First-principles data

| crystal | system | theory | remark | result |
|---|---|---|---|---|
| amorphous InGaZnO4 (cooled at 270 K/ps) | Ga atom (bonded to 5 O; 2.93 Å from the defect) at interstitial H (charge -1; as H on metal; nearest metals Zn at 1.6 Å, In at 2.1 Å, Ga at 2.3 Å, Ga at 2.9 Å and Ga at 3.0 Å) | r²SCAN | such values missed their lab check; a learned potential made the glass; usually not the lowest form at this charge | C_Q(⁷¹Ga) 18.4 MHz; η (EFG) 0.61 |
| Ga2O3 (amorphous) | Ga atom (bonded to 5 O; to 4 O without the defect; 3.41 Å from the defect) at an O vacancy holding two H (charge 0; as two H on metals; the missing O was bonded to 3 Ga; nearest metals Ga at 1.6 Å, Ga at 1.8 Å, Ga at 2.7 Å, Ga at 2.8 Å and Ga at 3.4 Å) | HSE06 on r2SCAN geometries | such values missed their lab check; a learned potential made the glass | C_Q(⁷¹Ga) 20.6 MHz |
| amorphous indium-gallium oxide (1:1 In:Ga) | Ga atom (bonded to 5 O; 2.16 Å from the defect) at an O vacancy holding one H (charge +1; as H on metal; the missing O was bonded to 1 In and 2 Ga; nearest metals Ga at 1.8 Å, Ga at 2.2 Å, In at 2.5 Å, Ga at 2.8 Å and In at 3.6 Å) | LAK on r2SCAN geometries | such values missed their lab check; a learned potential made the glass | C_Q(⁷¹Ga) 28.5 MHz |
| amorphous In-Ga-Zn-O (In:Ga:Zn = 1:3:2) | Ga atom (bonded to 4 O; 3.87 Å from the defect) at an O vacancy holding two H (charge 0; as two H on metals; the missing O was bonded to 2 In and 1 Ga; nearest metals In at 1.8 Å, Ga at 1.8 Å, In at 2.3 Å, Ga at 3.1 Å and Ga at 3.2 Å) | LAK on r2SCAN geometries | such values missed their lab check; a learned potential made the glass; the sign means little, as η is near 1 | C_Q(⁷¹Ga) -19.0 MHz |
| amorphous In-Ga-Zn-O (In:Ga:Zn = 1:1:4) | Ga atom (bonded to 4 O at 1.83 to 1.87 Å), no defects, quench #3 | LAK on r2SCAN geometries | such values missed their lab check; a learned potential made the glass | C_Q(⁷¹Ga) -9.1 MHz |
| amorphous In-Ga oxide (In:Ga = 1:5) | Ga atom (bonded to 5 O; 3.13 Å from the defect) at interstitial H (charge -1; as H on metal; nearest metals Ga at 1.5 Å, Ga at 2.8 Å, Ga at 3.1 Å, Ga at 3.3 Å and In at 3.4 Å) | r²SCAN | such values missed their lab check; a learned potential made the glass; usually not the lowest form at this charge | C_Q(⁷¹Ga) 13.2 MHz; η (EFG) 0.36 |
| amorphous gallium-zinc oxide (2:1 Ga:Zn) | Ga atom (neighbours O at 1.85, 1.93, 2.02 and 2.03 Å; H at 1.61 Å; nearest metal Ga at 2.72 Å; 1.61 Å from the defect) at an O vacancy holding one H (charge +1; as H on metal; the missing O was bonded to 3 Ga; nearest metals Ga at 1.9 Å, Ga at 2.4 Å, Ga at 2.6 Å, Ga at 3.0 Å and Zn at 3.3 Å) | LAK on r2SCAN geometries | such values missed their lab check; a learned potential made the glass; includes a lasting rearrangement of the glass; the sign means little, as η is near 1 | C_Q(⁷¹Ga) 14.1 MHz; η (EFG) 0.96 |
| amorphous In-Ga-Zn-O (In:Ga:Zn = 1:2:1) | Ga atom (bonded to 5 O at 1.86 to 2.07 Å), no defects, quench #4 | r²SCAN | such values missed their lab check; a learned potential made the glass | C_Q(⁷¹Ga) 9.3 MHz; η (EFG) 0.72 |
| amorphous In-Ga-Zn oxide (In:Ga:Zn = 3:1:1) | Ga atom (bonded to 4 O at 1.86 to 1.91 Å), defect-free, quenched sample 1 | r2SCAN with semicore states | such values missed their lab check; a learned potential made the glass; the sign means little, as η is near 1 | C_Q(⁷¹Ga) -9.7 MHz |